First-principles data

According to r2SCAN+rVV10 with HSE06 band edges, I4̄2d MgGeP₂(001) grown on I4/mmm SrO₂(001) has a valence band offset ΔEv (positive if lower in SrO₂) of 2.10 eV and a conduction band offset ΔEc (positive if lower in SrO₂) of -0.52 eV.

According to DFT-r2SCAN, a film of crystalline Cr₃Mg on a-HfO₂, with 7 interfacial O atoms per nm² (remark: a learned potential made the glass; this method failed its lab check) has an effective work function of 3.835 eV.

At the r2SCAN with hybrid band edges level, a-Y₀.₉Ge₀.₁O₁.₅₅ in contact with GaN (remark: a learned potential made the glass; this method failed a lab check: barrier for electrons) shows a conduction band offset (Y₀.₉Ge₀.₁O₁.₅₅ relative to GaN) of 1.238 eV.

At the a dielectric-dependent hybrid+SOC level, KNbO3/K0.5Ag0.5NbO3 on KNbO3(001) (remark: this method failed a lab check: barrier for electrons) shows a conduction band offset ΔEc (positive if lower in KNbO₃) of 0.081 eV.

At the r2SCAN+rVV10 level, P6/mmm HfB2(10-11) on P-3m1 Sb2Te(0001) shows an ideal work of separation of 1.02 J/m², a d_min (film–substrate) of 2.42 Å and a work function difference (HfB₂ minus Sb₂Te) of -0.07 eV.

According to r2SCAN+rVV10, I4/mmm TiAl₃(001) on top of Cmce BaSiN₂(010) (remark: this method failed a lab check: work of separation) has an ideal work of separation of 0.60 J/m².

At the r2SCAN+rVV10 with HSE06 band edges level, Cmc2₁ ZrGeTe₄(010) grown on R3̄m RbSmO₂(101̄4) (remark: 4f levels left out) shows a valence band offset ΔEv (positive if lower in RbSmO₂) of 1.23 eV and a conduction band offset ΔEc (positive if lower in RbSmO₂) of -3.02 eV.

According to r2SCAN+rVV10 with dielectric-dependent hybrid r2SCAN band edges, I4̄2d ZnGeP₂(110) grown on I4̄2d CuGaSe₂(110) (remark: not checked against measurements) has a valence band offset ΔEv (positive if lower in CuGaSe₂) of -0.11 eV and a conduction band offset ΔEc (positive if lower in CuGaSe₂) of 0.45 eV.

According to r2SCAN+rVV10, Cmcm ScSi(010) on top of Pmn2₁ Cu₃AsS₄(010) has a d_min (film–substrate) of 2.16 Å and an interface dipole of -2.41 eV.

At the r2SCAN+rVV10 level, Fm3̄m Ag(100) on top of Fddd RuGa₂(111) shows a d_min (film–substrate) of 2.49 Å and an interface dipole of -0.41 eV.

At the r2SCAN+rVV10 level, the Au(111)/Ca-terminated orthorhombic perovskite-type CaZrO₃(010) interface shows a separation between the metal and substrate slabs of 2.52 Å.

According to DFT-r2SCAN, a-Lu₀.₆Sr₀.₄O₀.₇₉N₀.₃₄ in contact with GaN (remark: a learned potential made the glass) has a mass density of the insulator of 7.113 g/cc and an insulator's high-frequency relative permittivity ε∞ of 4.162.

According to r2SCAN+rVV10, Im3̄m Mo(100) on top of Pca2₁ ZrO₂(100) (remark: this method failed a lab check: work of separation) has an ideal work of separation of 2.44 J/m².

According to DFT-r2SCAN, PtSi(110)/Si(111) interface with P substituted for Si (1.3×10¹⁴ cm⁻²) (remark: an idealized interface; this method failed its lab check) has an energy on the substitutional site in the interior of Si relative to the main interface site of 0.53 eV, a substitutional dopant energy in the sixth silicon atomic layer from the interface, referenced to the primary interface site of 0.46 eV, a site energy when replacing a host atom in the third silicon atomic layer, with the main interface site taken as zero of 0.28 eV, an energy change on moving the impurity from the main interface site to a substitutional site in the second atomic layer of Si of 0.07 eV, a substitutional impurity energy in the first atomic plane of silicon, referenced to the principal interfacial site of 0.00 eV and an energy of an interstitial at the interface relative to the main interface site of -0.04 eV.

According to a dielectric-dependent hybrid+SOC, the LaScO₃/LaIn₀.₂₅Ga₀.₇₅O₃ interface on a (001) Sr₀.₅Pb₀.₅Hf₀.₂₅Sn₀.₇₅O₃ substrate has a valence band offset ΔEv (positive if lower in LaIn0.25Ga0.75O3) of -0.050 eV, a calculated band gap Eg of LaScO₃ of 6.153 eV and a calculated band gap Eg of LaIn0.25Ga0.75O3 of 5.151 eV.

According to DFT-r2SCAN, the Lu₃Si₅/Si(111) interface, with Ga segregated at the interface has an interfacial energy γ of 0.23 J/m².

At the r2SCAN+rVV10 level, Fd3̄m Ge(110) grown on P4̄m2 InGaP₂(100) [zincblende (110)], lattice match 3 (remark: this method missed its lab check) shows a valence band offset ΔEv (positive if lower in InGaP₂) of 0.84 eV and a conduction band offset ΔEc (positive if lower in InGaP₂) of -0.17 eV.

At the r2SCAN+rVV10 with HSE06 band edges level, Cmce P(010) grown on Pmn2₁ AgCd₂GaS₄(100) shows a valence band offset ΔEv (positive if lower in AgCd₂GaS₄) of 1.55 eV and a conduction band offset ΔEc (positive if lower in AgCd₂GaS₄) of -0.28 eV.

At the DFT-r2SCAN level, a-B₀.₈Ta₀.₂O₁.₇ in contact with Ga₂AsP (remark: a learned potential made the glass; this method failed its lab check) shows a mass density of the insulator of 3.097 g/cc and an insulator's high-frequency relative permittivity ε∞ of 2.491.

At the r2SCAN+rVV10 with HSE06 band edges level, I4̄2d CuInSe₂(101) grown on P4₂/mnm TiO₂(110) shows a valence band offset ΔEv (positive if lower in TiO₂) of 2.51 eV and a conduction band offset ΔEc (positive if lower in TiO₂) of -0.12 eV.

At the r2SCAN+rVV10 with HSE06 band edges level, P2₁/c NdCuS₂(001) grown on P4₂/nmc ZrO₂(101) (remark: 4f levels left out) shows a valence band offset ΔEv (positive if lower in ZrO₂) of 2.97 eV and a conduction band offset ΔEc (positive if lower in ZrO₂) of -0.65 eV.

At the HSE06+SOC level, the Zn₀.₀₆₂₅Mg₀.₉₃₇₅S₀.₅₆₂₅Se₀.₄₃₇₅/Cd₀.₅Zn₀.₅Se interface on a (001) InP substrate shows a conduction band offset ΔEc (positive if lower in Zn₀.₀₆₂₅Mg₀.₉₃₇₅S₀.₅₆₂₅Se₀.₄₃₇₅) of -0.974 eV, a valence band offset ΔEv (positive if lower in Cd0.5Zn0.5Se) of -0.951 eV, a calculated band gap Eg of Zn₀.₀₆₂₅Mg₀.₉₃₇₅S₀.₅₆₂₅Se₀.₄₃₇₅ of 3.676 eV and a calculated band gap Eg of Cd0.5Zn0.5Se of 1.751 eV.

According to r2SCAN with HSE06 band edges, the Pt/F-terminated diamond(110) interface (remark: this method failed its lab check) has a φBn of 2.08 eV and a φBp of 3.22 eV.

At the r2SCAN+rVV10 level, monolayer h-BN on Hf(0001) shows a rigid work of separation of 1.585 J/m², a sheet-to-surface distance of 2.466 Å, a work function Φ of the contact of 4.571 eV and a change in vacuum level upon adsorption of the 2D material of -1.172 eV.